First-principles data

formula & space group & system & theory & theoretical E$_g$ [eV] \\
\hline
Sr$_2$Ga$_2$Al & #12 & (010) face, 6.9 Å thick & SOGGA & 0.0 \\
Ca$_2$In$_2$Bi$_3$ & #12 & (001) face, 10.5 Å thick & HSE03 & 0.0 \\
GeSb$_2$Se$_2$Te$_2$ & #166 & (10-11) face, 10.6 Å thick & r2SCAN+rVV10 & 0.2 \\
CaScCu$_2$Ga$_2$ & #164 & (11-20) face, 6.4 Å thick & HSE06 & 0.0 \\
Cu$_4$MoW$_3$O$_{14}$ & #1 & - & r²SCAN & 0.6 \\
MgZrSb & P4/nmm & (001) surface, 14.7 Å film & PBEsol & 0.0 \\
Rb$_2$MoWBr$_{12}$ & #166 & - & BEEF-vdW & 0.0 \\
Y$_4$Ag$_3$Zn & #123 & - & HISS & 0.0 \\
Ir$_6$CoGa$_5$ & #71 & - & PBEsol & 0.0 \\
In$_5$N$_3$As$_2$ & #166 & (11-20) face, 3.5 Å thick & r2SCAN+D4 & 0.7 \\
Cu$_3$Sc$_3$SiSe$_8$ & #81 & - & HSE06 & 2.3 \\
SnGeSi$_4$C$_4$ & #8 & - & HSE06 & 0.0 \\